Task: estimate the r2SCAN result for a random alloy of BiSbMgO6 (space group P4_2/mnm).
Answer: average Bi–O bond length 2.10 angstrom and average Sb–O bond length 2.00 angstrom

Task: estimate the HSE06 result for a (10-1) slab of TaS4 (space group C2/c) (outermost layer S, subsurface 2 S and S, from the bulk band edges).
Answer: ionization potential (IP) 4.81 eV

Task: estimate the HSE06 result for a silicon–carbon divacancy (V_Si–V_C) in 4H-SiC.
Answer: (-2/-3) level relative to the valence band maximum 3.06 eV and (-2/-3) level's depth below the conduction band minimum 0.08 eV

Task: estimate the r²SCAN with HSE06 band edges result for a sulfur atom occupying a nitrogen lattice site in Y2ScN3 (space group P-3m1) (site 2d at 1/3 2/3 0.85, in the growth that favours it most) (remark: further charges may be stable).
Answer: formation energy at the VBM for charge state +1 -0.46 eV and formation energy at the VBM for charge state 0 0.53 eV

Q: What does r2SCAN give for a random alloy of V0.75Nb0.25B2 (space group P6/mmm)?
A: The heat of formation is -0.74 eV per atom.

Q: What does r²SCAN+rVV10 with HSE06 band edges give for a sulfur atom occupying an oxygen lattice site in C6H4CsNO3 (space group P2_1/c) (site 4e at 0.3 0.07 0.97)?
A: The (+1/0) level relative to the valence band maximum is 0.79 eV and the (+1/0) level's depth below the conduction band minimum is 2.98 eV.

Task: estimate the r2SCAN result for a (0001) slab of BaZrV2O8 (space group P-3m1) (outermost layer a half layer of Ba, subsurface O).
Answer: offset of the empty surface band minimum below the bulk CBM 0.13 eV and mean in-plane tensile surface stress 0.0 N/m

Q: What does r2SCAN give for the (001) surface of Y7Ru2Te2 (space group Imm2) (ending in Te over Y2Te and, on the other side, ending in 2 Y over Y)?
A: The average surface energy is 0.88 J/m^2 and the mean direction-averaged surface stress (tensile positive) is 1.8 N/m.

Task: estimate the r2SCAN result for a (0001) slab of LuBiO2 (space group R-3m) (outermost layer O, subsurface Lu and, on the other side, outermost layer Bi, subsurface O).
Answer: average surface energy 0.88 J/m^2 and mean direction-averaged surface stress (tensile positive) 0.8 N/m

Q: What does r2SCAN give for the vacancy-aluminum pair (V_O–Al_Zn) in zincite (ZnO)?
A: The (+3/+1) level relative to the valence band maximum is 0.65 eV.

Task: estimate the r²SCAN with HSE06 band edges result for a cobalt atom occupying a cadmium lattice site in Na14Cd2O9 (space group P-3).
Answer: emission FWHM at room temperature for hole capture in charge state 0 0.64 eV

Q: What does r²SCAN with HSE06 band edges give for a magnesium atom occupying a lithium lattice site in Li3NbO4 (space group I-43m) (remark: further charges may be stable)?
A: The emission FWHM at room temperature for hole capture in charge state 0 is 0.70 eV.

Task: estimate the r2SCAN result for a (10-10) slab of hexagonal delafossite CuScO2 (outermost layer CuO2, subsurface 2 Sc).
Answer: surface energy σ 0.92 J/m^2

Q: What does r2SCAN give for a (0001) slab of Rb2Pb(SeO4)2 (space group R-3m) (outermost layer Rb, subsurface 3 O, from the bulk band edges)?
A: The ionization potential (IP) is 4.85 eV.

Q: What does r²SCAN with HSE06 band edges give for Li on Zn's site in Zn2SnO4 (space group Cmmm) (remark: further charges may be stable)?
A: The number of unpaired spins in charge state 0 is 1 and the number of unpaired spins in charge state -1 is 0.00.

Q: What does r²SCAN with HSE06 band edges give for a thulium atom occupying a potassium lattice site in K2TiO3 (space group Cmcm) (in the growth that favours it most) (remark: further charges may be stable)?
A: The formation energy at the VBM for charge state +2 is -6.30 eV, the formation energy at the VBM for charge state +1 is -1.95 eV and the formation energy at the VBM for charge state 0 is 2.83 eV.

Task: estimate the r²SCAN+rVV10 result for TaIrTe4 (space group Pmn2_1).
Answer: calculated monolayer energy gap 0.00 eV

Q: What does r²SCAN with HSE06 band edges give for Mg on Sc's site in BaCuScS3 (space group Cmcm) (in the growth that favours it most)?
A: The formation energy at the VBM for charge state 0 is 0.71 eV and the formation energy at the VBM for charge state -1 is 0.74 eV.

Task: estimate the r2SCAN result for a dilute Cu solute in Nb6Zn7 (space group R-3m) (remark: it replaces Zn; with a chemical potential of -0.38 eV for the replaced atom).
Answer: solution energy relative to the elemental solute 0.02 eV

Task: estimate the r2SCAN result for the (11-3) surface of Sr2NdBiO6 (space group P21/c) (ending in O (out of 3 O) over 2 O (out of 3 O) and O, from the bulk band edges) (remark: 4f levels left out).
Answer: EA 3.43 eV

Task: estimate the DD-RSH-CAM result for Ag vacancy in AgHg2GaS4 (space group I-42m) (remark: further charges may be stable).
Answer: (+1/-1) level relative to the valence band maximum 0.56 eV and (+1/-1) level's depth below the conduction band minimum 0.96 eV

Q: What does DD-RSH-CAM give for an oxygen monovacancy in CaP2O6 (space group Cc) (site 4a at 0.16 0.22 0.65) (remark: further charges may be stable)?
A: The (+2/0) level relative to the valence band maximum is 5.02 eV and the (+2/0) level's depth below the conduction band minimum is 5.48 eV.

Task: estimate the r²SCAN with HSE06 band edges result for La on Ba's site in double perovskite Ba2YSbO6 (space group Fm-3m).
Answer: (+1/-1) level relative to the valence band maximum 4.50 eV and (+1/-1) level's depth below the conduction band minimum 1.22 eV

Q: What does r2SCAN give for a (001) slab of CePt (space group Cmcm) (outermost layer CePt, subsurface CePt)?
A: The mean in-plane tensile surface stress is 1.3 N/m.